| formula | case | theory | remark | result |
|---|---|---|---|---|
| a-InGaZnO$_{4}$ (cooling rate 270 K/ps) | Ga atom (bonded to 5 O; 3.94 Å from the defect) at an O vacancy holding two H (charge +2; as one H on metal and a hydroxyl; the missing O was bonded to 3 Zn; nearest metals Zn at 1.8 Å, Zn at 2.2 Å, Zn at 2.5 Å, Zn at 3.2 Å and In at 3.7 Å) | LAK on r2SCAN geometries | such values missed their lab check; a learned potential made the glass | ⁷¹Ga quadrupole coupling constant (C_Q) -9.8 MHz |
| amorphous InGaZnO_x (In/Ga/Zn molar ratio 2/1/1) | O atom (bonded to 2 In and 1 Ga; 3.40 Å from the defect) at an O vacancy (charge +2; the missing O was bonded to 2 In and 1 Zn; nearest metals In at 2.5 Å, In at 2.5 Å, Zn at 2.6 Å, Ga at 2.7 Å and Ga at 3.4 Å) | DFT (r2SCAN) | not checked against measurements; a learned potential made the glass; without the cell's charged background, about 0.2 eV higher per unit of positive charge; with the core hole its sign may differ | initial-state contribution to the O 1s binding energy shift from the average over O atoms in the defect-free film 0.05 eV; initial-state ΔBE(O 1s) vs. the same atom without the defect 0.15 eV |
| amorphous SiO2 with 4.1 OH per nm² | reaction [C6H4N3]* + HfCp(NMe2)3 → NMe2* + [C6H4N3]Hf(C5H5)(NMe2)2 (HfCp(NMe2)3 = (cyclopentadienyl)tris(dimethylamido)hafnium) at a full inhibitor layer of benzotriazole (bound by benzotriazole + OH* → C6H4N3* + H2O; 2.1 per nm²), less one molecule per cell,, 1.45 nm² cell | ωB97M-V//r2SCAN+rVV10 | not checked against measurements; an unconfirmed saddle; one patch of a glass that a learned potential made; the reference layer relaxed to a lower form; the slab has a lower form | transition-state level, with the zero of energy at the separated reactants -0.62 eV; reaction barrier from the adsorbed state 0.48 eV |
| CHOH* fragmentation step giving CH* + OH* on an Ru(0001) slab | - | harmonic transition-state theory on RPBE//rev-vdW-DF2 | - | log10 of the rate constant of the forward reaction in s⁻¹ at 200 °C 10.3; log10 of the rate constant of the forward reaction in s⁻¹ at 300 °C 10.8; log10 of the rate constant of the forward reaction in s⁻¹ at 400 °C 11.3; log₁₀(k_−1/s⁻¹), reverse step, per site with θ = 1 for each reacting adsorbate, T = 300 °C 0.4 |
| InF3(01-12) | ligand transfer F* + Sn(acac)2 → acac* + SnF(acac), which hands acac to a top In atom (originally bonded to 6 F), 1.17 nm² cell | RPBE//r2SCAN+rVV10 | not checked against measurements; crowded by its periodic images | reactant adsorption energy before reaction (negative means binding) 0.15 eV |
| monoclinic-phase (001) HfO$_{2}$ on top of a-SiO$_{2}$ | O atom (bonded to 1 Si at 1.66 Å and 2 Hf at 2.16 to 2.35 Å; 3.1 Å from the defect's centre; 0.4 Å into the monoclinic HfO2 from the interface) at an O vacancy (charge +2; 1.8 Å into the monoclinic HfO2 from the interface) in a stack | PBEsol ΔSCF on HSE06 geometries | atoms' shifts narrowly missed their lab check; one small model of the interface; atoms move off their sites | change in the same atom's O 1s binding energy on introducing the defect 0.47 eV; initial-state O 1s binding energy shift relative to the same atom in the defect-free structure 0.49 eV; final-state contribution to the O 1s core-level shift relative to the same atom without the defect -0.02 eV |
| Rh_5/α-MoO$_{3}$(010) (clean surface) | unreacted adsorbed state | rev-vdW-DF2 | the same calculation in r2SCAN+rVV10 missed its lab check; an atom lies within the surface | energy of the heaped or upright form less the flat-lying form -0.32 eV |
| amorphous In-Zn-O with In:Zn = 1:2 | O atom (neighbours Zn at 1.90 Å (which has 4 O), Zn at 1.95 Å (4 O), In at 2.08 Å (4 O); 2.97 Å from the defect) at an O vacancy (charge +1; the missing O was bonded to 1 In and 2 Zn; nearest metals Zn at 1.9 Å, In at 2.0 Å, Zn at 2.9 Å, Zn at 3.3 Å and Zn at 3.4 Å) | HSE06 on r2SCAN geometries | not checked against measurements; a learned potential made the glass; it may ionize in a larger cell; this form is never the stable one in HSE06 | ¹⁷O Fermi contact term -112 MHz; principal ¹⁷O hyperfine coupling constant of smallest magnitude -96.0 MHz; intermediate-magnitude principal value of the ¹⁷O hyperfine tensor -97.0 MHz; largest-magnitude principal value of the ¹⁷O hyperfine tensor -145 MHz |
| Y + Rh system (two neutral atoms in free space) | lowest state found, E(AB) − E(A) − E(B) | scalar-relativistic MP2 | not checked against measurements | V(r = 1 Å) 182.0 eV; V(r = 1.1 Å) 108.2 eV; V(r = 1.2 Å) 63.63 eV; V(r = 1.3 Å) 36.03 eV |
| Si(OSiH$_{3}$)$_{2}$(OH)-NHSiH$_{3}$ + F⁻ reaction in water (Si–N cleavage, silicon oxynitride cluster model) | with 3 extra explicit water molecules and 1 M etchant, via an associative route | B3LYP-D4/C-PCM | this method missed its lab check; ωB97M-V's Si-N barriers are far below those from measured etch rates | free-energy increase ΔG at 25 °C between the two states identified by ωB97M-V as setting the barrier 80.9 kJ/mol |
| BCl$_{3}$ on mono-Cl-terminated Ge(100)-(2×1), both dimer atoms carrying one Cl each | molecularly adsorbed at 0.78 per nm² | rev-vdW-DF2//r2SCAN+rVV10 | not checked against measurements | adsorption energy, defined as E(adsorbate/surface) − E(surface) − E(free adsorbate) -0.22 eV |
| hydrogenated amorphous silicon carbide (SiC:H) with 42% H (modelled as Si40C44H60) | reaction Si-C + H2O → Si-OH + H-C of one molecule with one Si-C bond, at one 1.91 Å bond picked for a low product, with the attacked Si bonded to 1 H and 3 C, and the leaving C to 1 H and 3 Si at angles of 101°, 103° and 131° to the bond | PBE0-D3(BJ) on r2SCAN+rVV10 geometries | the glass is a bond-switching model | calculated electronic gap of the cell at k = 0 before the gas molecule enters 4.47 eV; calculated band gap E$_{g}$ of the simulation cell (Γ point, pre-reactive complex) 4.48 eV; calculated Γ-point band gap of the cell at the transition state 4.42 eV; calculated E$_{g}$ (supercell, Γ, product state) 4.47 eV |
| CH$_{3}$CHNCH$_{3}$ on the mixed aluminum/nickel-terminated NiAl (110) surface | - | r2SCAN+rVV10//rev-vdW-DF2 | the same calculation in rev-vdW-DF2 missed its lab check | energy of adsorption (negative = exothermic) -1.09 eV; reaction energy to form it from the gases CH$_{4}$, NH$_{3}$ and H$_{2}$ 2.82 eV |
| amorphous InGaZnO_x (In/Ga/Zn molar ratio 1/3/6) | O atom (bonded to 1 Ga and 3 Zn; to 1 Ga and 2 Zn without the defect; 3.56 Å from the defect) at an O vacancy holding two H (charge 0; as two H on metals; the missing O was bonded to 1 Ga and 3 Zn; nearest metals Zn at 2.0 Å, Zn at 2.1 Å, Ga at 2.6 Å, Zn at 2.8 Å and Zn at 3.3 Å) | LAK on r2SCAN geometries | such values missed their lab check; a learned potential made the glass | C_Q (e²qQ/h) of ¹⁷O 3.24 MHz |
| 3C-SiC | lithium atom occupying a carbon lattice site | DFT (r2SCAN) | the spin is unsure | number of unpaired spins in charge state +3 0.0; number of unpaired spins in charge state +2 1; Li local moment for q = +2 (PAW sphere) 0.01 μ_B |
| amorphous InGaZnO_x (In/Ga/Zn molar ratio 3/1/2) | O atom (neighbours Ga at 1.83 Å (which has 4 O), Zn at 1.98 Å (4 O), In at 2.16 Å (5 O), In at 2.57 Å (5 O); 3.87 Å from the defect) at an O vacancy (charge +2; the missing O was bonded to 3 In and 1 Zn; nearest metals Zn at 1.9 Å, In at 2.3 Å, In at 2.4 Å, In at 2.6 Å and In at 3.4 Å), 1 eV broadening applied, energy calibrant: measured ZnO peak | LAK with a full core hole on r2SCAN geometries | not checked against measurements; a learned potential made the glass; includes a lasting rearrangement of the glass | O K-edge σ$_{abs}$ at peak 1 of 3 0.88 Mb; σ$_{peak}$ (O K-edge, 2nd of 3 peaks) 0.85 Mb; oxygen K-edge X-ray absorption cross section at peak 3 of 3 0.57 Mb |